Simulation summary

HfZrO₄ [Pc, #7], nearest-neighbor Hᵢ–Hᵢ pair, polar o-phase, (001) planes stacked Hf/Zr/Hf/Zr, q = -2 / DFT-r2SCAN (remark: such values missed their lab check) / initial-state ΔBE(O 1s) vs. defect-free crystal (single atom at r = 3.1 Å from defect center) -0.21 eV / initial-state ΔBE(O 1s) vs. defect-free crystal (single atom at r = 3.2 Å from defect center) -0.41 eV / initial-state O 1s BE shift vs. the perfect crystal (avg. of 2 atoms, 3.5 Å from defect center) -0.12 eV / initial-state ΔBE(O 1s) vs. defect-free crystal (single atom at r = 4.2 Å from defect center) -0.41 eV / initial-state ΔBE(O 1s) vs. defect-free crystal (single atom at r = 4.3 Å from defect center) -0.57 eV / initial-state ΔBE(O 1s) vs. defect-free crystal (single atom at r = 4.4 Å from defect center) -0.39 eV
m-HfO₂, nearest-neighbor Sn_Hf–Sn_Hf pair, q = 0 / DFT-r2SCAN (remark: such values missed their lab check) / oxygen 1s initial-state core-level shift (CLS) in binding energy with respect to the pristine crystal, for the one atom with the lower value among 2 inequivalent types 3.2 Å from the center of the defect -0.27 eV / O 1s BE shift vs. defect-free bulk in the initial-state approximation (single atom 3.2 Å from the defect centre, higher-valued of 2 environments at this distance) 0.01 eV / initial-state ΔBE(O 1s) vs. defect-free crystal (single atom at r = 3.7 Å from defect center) 0.21 eV / initial-state ΔBE(O 1s) vs. defect-free crystal (single atom at r = 3.8 Å from defect center) 0.11 eV
InGaZnO₄ [P2/m, #10], point defect W_Ga, net charge +3, row-wise ordering of Ga and Zn atoms / DFT-r2SCAN (remark: such values missed their lab check) / initial-state O 1s core-level shift (CLS, binding-energy scale) from the perfect lattice for one atom in the shell 1.8 Å from the defect center, ranked 3rd of the shell's 3 site classes by decreasing value 2.29 eV / initial-state O 1s core-level binding-energy shift relative to the perfect crystal, averaged over 2 atoms 1.8 Å from the defect center (2nd highest value among 3 site types at that distance) 2.62 eV / initial-state ΔE_B(O 1s), defective minus perfect crystal, for a single atom 1.8 Å from the defect centre (highest signed value of 3 site types there) 2.77 eV / initial-state ΔBE(O 1s) vs. defect-free crystal (single atom at r = 2.1 Å from defect center) 1.95 eV
low quartz (SiO₂), nearest-neighbor Mg_Si–Sn_Si pair, q = -2 / DFT-r2SCAN (remark: such values missed their lab check) / initial-state ΔBE(O 1s) vs. defect-free crystal (single atom at r = 1.1 Å from defect center) -3.25 eV / initial-state ΔBE(O 1s) vs. defect-free crystal (single atom at r = 2.2 Å from defect center) -3.67 eV / initial-state ΔBE(O 1s) vs. defect-free crystal (single atom at r = 2.6 Å from defect center) -1.87 eV / initial-state ΔBE(O 1s) vs. defect-free crystal (single atom at r = 2.7 Å from defect center) -3.86 eV / oxygen 1s initial-state core-level shift (CLS) in binding energy with respect to the pristine crystal, for the one atom with the lower value among 2 inequivalent types 3.0 Å from the center of the defect -3.82 eV / O 1s BE shift vs. defect-free bulk in the initial-state approximation (single atom 3.0 Å from the defect centre, higher-valued of 2 environments at this distance) -1.86 eV